Calculated properties

formula  symmetry  system  method  remark  result
Rb2KTa3O9  P3m1  -  AM05  doubtful  orientationally averaged effective hole mass (harmonic average) 1.392 m_e
Ga4B2N4AsP  Cm  -  HSE06 hybrid DFT  -  calculated electronic band gap 1.8 eV
YRuGa3  Pm-3m  Pb dopant on a Ga site (14-fold site), 1 in 18  r2SCAN+rVV10  -  N(E) within ~0.4 eV of EF 0.368 states/eV per atom
K2Hg2AsSb  P3m1  -  PET-OMat-S (machine-learned potential)  without LO-TO splitting  maximum zone-center phonon frequency (no LO-TO splitting) 146 cm^-1